Relaxed structures from a DFT study of AlH3(N(CH3)3) adsorbed on Al-terminated RuAl(100) precovered with 2.5 Me-amd per nm²

They can include metastable forms and reference structures, such as a clean host or a free molecule. Learned potentials proposed many of the starting structures, and made any amorphous part.

A slab (Al73C19H48N9Ru54), relaxed in rev-vdW-DF2 with the first 72 atoms held:
203
Lattice="12.6974 0 0 0 12.6974 0 0 0 30" pbc="T T F"
Al 0 0 6
Al 4.233 0 6
Al 8.465 0 6
Al 2.116 2.116 6
Al 6.349 2.116 6
Al 10.581 2.116 6
Al 0 4.233 6
Al 4.233 4.233 6
Al 8.465 4.233 6
Al 2.116 6.349 6
Al 6.349 6.349 6
Al 10.581 6.349 6
Al 0 8.465 6
Al 4.233 8.465 6
Al 8.465 8.465 6
Al 2.116 10.581 6
Al 6.349 10.581 6
Al 10.581 10.581 6
Ru 2.116 0 7.496
Ru 6.349 0 7.496
Ru 10.581 0 7.496
Ru 0 2.116 7.496
Ru 4.233 2.116 7.496
Ru 8.465 2.116 7.496
Ru 2.116 4.233 7.496
Ru 6.349 4.233 7.496
Ru 10.581 4.233 7.496
Ru 0 6.349 7.496
Ru 4.233 6.349 7.496
Ru 8.465 6.349 7.496
Ru 2.116 8.465 7.496
Ru 6.349 8.465 7.496
Ru 10.581 8.465 7.496
Ru 0 10.581 7.496
Ru 4.233 10.581 7.496
Ru 8.465 10.581 7.496
Al 0 0 8.993
Al 4.233 0 8.993
Al 8.465 0 8.993
Al 2.116 2.116 8.993
Al 6.349 2.116 8.993
Al 10.581 2.116 8.993
Al 0 4.233 8.993
Al 4.233 4.233 8.993
Al 8.465 4.233 8.993
Al 2.116 6.349 8.993
Al 6.349 6.349 8.993
Al 10.581 6.349 8.993
Al 0 8.465 8.993
Al 4.233 8.465 8.993
Al 8.465 8.465 8.993
Al 2.116 10.581 8.993
Al 6.349 10.581 8.993
Al 10.581 10.581 8.993
Ru 2.116 0 10.489
Ru 6.349 0 10.489
Ru 10.581 0 10.489
Ru 0 2.116 10.489
Ru 4.233 2.116 10.489
Ru 8.465 2.116 10.489
Ru 2.116 4.233 10.489
Ru 6.349 4.233 10.489
Ru 10.581 4.233 10.489
Ru 0 6.349 10.489
Ru 4.233 6.349 10.489
Ru 8.465 6.349 10.489
Ru 2.116 8.465 10.489
Ru 6.349 8.465 10.489
Ru 10.581 8.465 10.489
Ru 0 10.581 10.489
Ru 4.233 10.581 10.489
Ru 8.465 10.581 10.489
Al 8.462 0.009 11.943
Al 8.455 8.463 11.937
Al 10.583 10.591 11.945
Al 4.236 0.007 11.959
Al 2.12 2.131 11.955
Al 6.359 2.108 11.979
Al 10.577 2.129 11.974
Al 0.004 4.243 11.982
Al 8.463 4.223 11.952
Al 4.223 4.255 11.986
Al 6.336 6.334 11.969
Al 10.6 6.337 11.964
Al 2.119 6.352 11.983
Al 0.02 8.446 11.983
Al 4.209 8.47 11.998
Al 2.122 10.566 11.958
Al 6.338 10.57 11.955
Al 0.005 12.691 11.952
Ru 2.15 0.01 13.495
Ru 10.589 0.024 13.514
Ru 4.25 2.124 13.509
Ru 8.475 2.114 13.539
Ru 12.689 2.133 13.502
Ru 6.338 4.198 13.549
Ru 10.595 4.242 13.538
Ru 8.49 6.35 13.482
Ru 6.323 8.47 13.512
Ru 10.586 8.454 13.471
Ru 12.692 10.55 13.523
Ru 4.258 10.613 13.534
Ru 8.436 10.574 13.485
Ru 6.322 12.662 13.506
Ru 2.101 4.237 13.569
Ru 12.683 6.334 13.567
Ru 4.236 6.376 13.59
Ru 2.108 8.465 13.594
Al 0.025 0.002 14.717
Al 2.118 2.114 14.749
Al 8.474 4.239 14.716
Al 8.465 8.46 14.714
Al 2.132 10.603 14.719
Al 10.553 10.577 14.708
Al 8.442 12.69 14.694
Al 2.101 6.349 14.793
Al 6.383 6.347 14.758
Al 4.263 0.051 14.935
Al 6.337 2.029 14.906
Al 10.61 2.144 14.929
Al 4.24 4.218 14.856
Al 10.596 6.378 14.911
Al 6.345 10.556 14.925
Al 12.642 4.199 14.968
Al 12.628 8.424 14.951
Al 4.261 8.551 14.972
N 4.357 0.375 16.887
N 6.285 1.701 16.86
N 10.936 2.113 16.887
H 8.216 2.477 16.897
H 4.642 4.033 16.861
N 12.366 3.973 16.929
N 10.588 6.696 16.86
N 12.115 8.479 16.895
N 4.378 8.99 16.926
N 6.342 10.27 16.884
H 9.683 0.447 17.009
H 2.38 8.401 16.991
H 8.161 11.285 16.957
H 2.48 12.169 17.007
H 9.629 4.858 17.084
H 0.6 5.833 17.144
H 0.727 10.095 17.08
C 5.323 1.049 17.531
C 11.741 2.963 17.548
C 11.176 7.724 17.489
C 10.426 0.966 17.632
C 7.343 2.404 17.566
C 9.741 5.803 17.642
C 5.367 9.647 17.556
C 3.165 8.714 17.694
C 12.626 9.615 17.661
C 7.444 10.832 17.657
C 3.26 12.536 17.691
H 7.047 3.444 17.804
C 0.296 4.984 17.773
H 8.728 6.215 17.807
H 11.859 10.395 17.833
H 11.216 0.223 17.857
H 3.007 5.922 17.872
Al 3.75 4.546 18.133
H 6.593 5.587 18.052
H 5.433 6.934 18.164
H 2.802 9.606 18.233
H 7.999 10.06 18.226
H 2.794 0.608 18.332
H 1.195 4.607 18.281
H 3.568 11.691 18.332
H 3.276 7.887 18.412
H 7.117 11.615 18.366
H 7.685 1.905 18.487
H 12.31 5.373 18.547
H 9.936 1.248 18.58
H 10.181 5.548 18.623
H 0.345 9.315 18.639
C 6.016 6.209 18.749
C 10.743 8.071 18.899
C 5.282 1.049 19.045
C 11.952 2.744 19.033
H 3.065 3.4 19.039
H 10.684 9.159 19.03
H 9.76 7.651 19.135
C 5.418 9.675 19.071
H 12.161 1.684 19.233
H 5.077 0.043 19.433
H 4.46 1.696 19.392
H 0.091 3.328 19.425
H 6.71 6.742 19.425
H 6.375 9.26 19.424
H 6.21 1.404 19.5
N 5.102 5.333 19.526
H 4.611 9.103 19.532
H 5.371 10.705 19.455
H 11.047 3.009 19.607
H 6.512 3.755 19.633
H 11.461 7.693 19.646
H 3.711 6.876 19.958
C 5.88 4.343 20.303
C 4.312 6.133 20.492
H 5.186 3.673 20.826
H 6.517 4.859 21.043
H 3.639 5.463 21.045
H 4.988 6.64 21.203
